DFT results

compound	system	method	closest Ag···N distance to the leaving ligand in the undissociated reactant [angstrom]	longest Ag-N contact to the leaving ligand before dissociation, in the reactant [angstrom]	Wiberg-Mayer bond order to the leaving group (total)	q$_{Bader}$(LG), reactant (LG = leaving group) [e]	D$_{e}$ to unrelaxed fragments [kJ/mol]
the gas-phase reaction Ag(Me-amd) → Ag + Me-amd	Me-amd: N,N'-dimethylacetamidinato	PBE0-D3(BJ)	2.251	2.256	0.65	-0.55	199